At the HISS level, ZrVCSi (space group P-3m1) shows a density of states within about 0.2 eV of the Fermi energy of 0.272 states/eV per atom. According to r²SCAN, L12 InPt3 has a density of states within about 0.2 eV of the Fermi energy of 0.716 states/eV per atom and an avg. Fermi velocity vF of 4.212 10⁵ m/s. According to GGA-PBEsol, Rh2BaAs (space group R-3m, rhombohedral) has a density of states within about 0.2 eV of the Fermi energy of 0.402 states/eV per atom, an avg. Fermi velocity vF of 4.455 10⁵ m/s, a G_Hill of 22.47 GPa, a Hill-averaged Young's modulus of 61.41 GPa, an elastic constant C11 of 153.8 GPa and an elastic constant C12 of 74.56 GPa. At the WC level, RuTi2Si2 (space group P4/mbm, tetragonal) shows a density of states within about 0.2 eV of the Fermi energy of 0.619 states/eV per atom.